First-principles data

* RbHS (rubidium hydrogen sulfide) (space group P21/m): SevenNet-0 (machine-learned potential) enthalpy of formation -0.8 eV atom⁻¹; vs measured: RbHS (R-3m): formation enthalpy = -62.4 kcal/mol (298 K)
* RbBaInP2 (space group P-4m2): PET-OMAD-S (machine-learned potential) enthalpy of formation -0.3 eV atom⁻¹
* VSi (space group Amm2): PBE+D2 (remark: doubtful: it includes the strain energy of another functional's geometry) enthalpy of formation -0.4 eV atom⁻¹
* KScTi2O6 (space group Amm2): GGA-PBE (remark: doubtful: it includes the strain energy of another functional's geometry) enthalpy of formation -2.9 eV atom⁻¹
* GeSi4C5 (space group I-4): GGA-PBE (remark: doubtful: it includes the strain energy of another functional's geometry) enthalpy of formation -0.1 eV atom⁻¹
* Mo6Cr6Fe (space group R-3m): GGA-PBE enthalpy of formation 0.1 eV atom⁻¹
* LiCrPO4 (space group I-4): GGA-PBEsol enthalpy of formation -2.1 eV atom⁻¹
* NbW3S4Se4 (space group Pm): PET-OMat-S (machine-learned potential) (remark: doubtful: it includes the strain energy of another functional's geometry) enthalpy of formation -0.7 eV atom⁻¹
* B2NP (space group P3m1): GGA-PBE enthalpy of formation -0.2 eV atom⁻¹
* NaPdPSe4 (space group I4/mcm): GGA-PBEsol enthalpy of formation -0.4 eV atom⁻¹
* NiFe (space group R-3m): AM05 (remark: doubtful: it includes the strain energy of another functional's geometry) enthalpy of formation 0.0 eV atom⁻¹
* Sr3MgCoO6 (space group R-3c), ferromagnetic configuration: GGA-PBEsol enthalpy of formation -2.4 eV atom⁻¹
* InBN2 (space group C2/m): rev-vdW-DF2 enthalpy of formation -0.1 eV atom⁻¹
* Ag2MgPb (space group P63/mmc): LDA (remark: doubtful: it includes the strain energy of another functional's geometry) enthalpy of formation 0.1 eV atom⁻¹
* InGa4YN6 (space group Cm): revPBE (remark: doubtful: it includes the strain energy of another functional's geometry) enthalpy of formation -0.5 eV atom⁻¹
* ZrAg (space group Pm-3m): PET-MAD-S 1.6 (machine-learned potential) enthalpy of formation 0.0 eV atom⁻¹